With LAK on r2SCAN geometries, we obtain for an In atom (bonded to 7 O; 3.92 Å from the defect) at interstitial H (charge -1; as H on metal; nearest metals In at 1.8 Å, In at 1.9 Å, In at 2.9 Å, In at 3.0 Å and Ga at 3.7 Å) in amorphous In-Ga oxide (In:Ga = 2:1) (remark: such values missed their lab check, which had only other elements; a learned potential made the glass; usually not the lowest form at this charge) a ¹¹⁵In quadrupole coupling C_Q (eQV_zz/h) of -265 MHz. With r²SCAN, we obtain for an In atom (bonded to 5 O; 3.79 Å from the defect) at an O vacancy with one H 3.1 Å away (charge -1; as H on metal; the missing O was bonded to 4 In; the metals nearest to the vacant site are In at 1.7 Å, In at 1.9 Å, In at 2.2 Å, In at 3.1 Å and In at 3.7 Å) in amorphous In-Ga-Zn oxide (In:Ga:Zn = 10:1:1) (remark: such values missed their lab check, which had only other elements; a learned potential made the glass; it may ionize in a larger cell; metals trap two of the electrons, and in HSE06 such forms are almost never as stable as charge +1) a ¹¹⁵In quadrupole coupling C_Q (eQV_zz/h) of 188 MHz and a quadrupolar asymmetry parameter η<sub>Q</sub> of 0.60. With LAK on r2SCAN geometries, we obtain for an In atom (bonded to 5 O at 2.11 to 2.19 Å) in a-InZnO (In:Zn = 2:1) (defect-free, quenched sample 8) (remark: such values missed their lab check, which had only other elements; a learned potential made the glass; the sign means little, as η is near 1) a ¹¹⁵In quadrupole coupling C_Q (eQV_zz/h) of -75 MHz. Calculations on an In atom (bonded to 5 O; 2.58 Å from the defect) at interstitial H (charge -1; as a hydroxyl; nearest metals In at 2.4 Å, Ga at 2.5 Å, In at 2.5 Å, In at 2.6 Å and Zn at 2.7 Å) in amorphous In-Ga-Zn oxide (In:Ga:Zn = 4:1:1) with LAK on r2SCAN geometries (remark: such values missed their lab check, which had only other elements; a learned potential made the glass; it may ionize in a larger cell; metals trap two of the electrons, and in HSE06 such forms are almost never as stable as charge +1; includes a lasting rearrangement of the glass) yield a ¹¹⁵In quadrupole coupling C_Q (eQV_zz/h) of -184 MHz. Calculations on an In atom (bonded to 6 O; 2.49 Å from the defect) at an O vacancy (charge +2; the missing O was bonded to 2 In and 1 Ga; nearest metals Ga at 1.8 Å, In at 2.0 Å, In at 2.5 Å, In at 3.4 Å and Zn at 3.5 Å) in amorphous indium gallium zinc oxide with an atomic ratio of In:Ga:Zn = 3:1:1 with HSE06 on r2SCAN geometries (remark: such values missed their lab check, which had only other elements; a learned potential made the glass; includes a lasting rearrangement of the glass) yield a ¹¹⁵In quadrupole coupling C_Q (eQV_zz/h) of 182 MHz. Calculations on an In atom (bonded to 5 O; 3.61 Å from the defect) at an O vacancy holding two H (charge 0; as two H on metals; the missing O was bonded to 2 Ga; nearest metals Ga at 1.7 Å, Ga at 1.9 Å, Ga at 2.6 Å, In at 3.4 Å and In at 3.5 Å) in amorphous In-Ga oxide (In:Ga = 1:2) with r²SCAN (remark: such values missed their lab check, which had only other elements; a learned potential made the glass; includes a lasting rearrangement of the glass) yield a ¹¹⁵In quadrupole coupling C_Q (eQV_zz/h) of -202 MHz and a quadrupolar asymmetry parameter η<sub>Q</sub> of 0.74. Calculations on an In atom (bonded to 5 O; 2.82 Å from the defect) at interstitial H (charge +1; as a hydroxyl; nearest metals In at 2.6 Å, In at 2.6 Å, In at 2.6 Å, In at 2.8 Å and In at 3.4 Å) in a-InZnO (In:Zn = 5:1) with HSE06 on r2SCAN geometries (remark: such values missed their lab check, which had only other elements; a learned potential made the glass) yield a ¹¹⁵In quadrupole coupling C_Q (eQV_zz/h) of 237 MHz. With r²SCAN, we obtain for an In atom (bonded to 6 O; 2.25 Å from the defect) at an O vacancy (charge +2; the missing O was bonded to 2 In, 1 Ga and 1 Zn; nearest metals In at 2.3 Å, In at 2.3 Å, Ga at 2.3 Å, Zn at 2.4 Å and Ga at 3.6 Å) in amorphous In-Ga-Zn oxide (In:Ga:Zn = 3:2:1) (remark: such values missed their lab check, which had only other elements; a learned potential made the glass; includes a lasting rearrangement of the glass) a ¹¹⁵In quadrupole coupling C_Q (eQV_zz/h) of 112 MHz and a quadrupolar asymmetry parameter η<sub>Q</sub> of 0.79. Calculations on an In atom (bonded to 5 O; 3.52 Å from the defect) at an O vacancy (charge +2; the missing O was bonded to 3 In and 1 Ga; nearest metals In at 2.4 Å, In at 2.4 Å, Ga at 2.5 Å, In at 2.6 Å and Ga at 3.1 Å) in a-InGaO (In:Ga = 1:1) with LAK on r2SCAN geometries (remark: such values missed their lab check, which had only other elements; a learned potential made the glass; includes a lasting rearrangement of the glass) yield a ¹¹⁵In quadrupole coupling C_Q (eQV_zz/h) of -197 MHz. Calculations on an In atom (bonded to 5 O at 2.05 to 2.42 Å) in amorphous indium gallium zinc oxide with an atomic ratio of In:Ga:Zn = 2:3:1 (defect-free, quenched sample 4) with r2SCAN with semicore states (remark: such values missed their lab check, which had only other elements; a learned potential made the glass) yield a ¹¹⁵In quadrupole coupling C_Q (eQV_zz/h) of 355 MHz. With r2SCAN with semicore states, we obtain for an In atom (bonded to 6 O at 2.11 to 2.31 Å) (the lower in coupling of 2 such) in amorphous In-Zn oxide (In:Zn = 1:1) (defect-free, quenched sample 5) (remark: such values missed their lab check, which had only other elements; a learned potential made the glass; the sign means little, as η is near 1) a ¹¹⁵In quadrupole coupling C_Q (eQV_zz/h) of -121 MHz.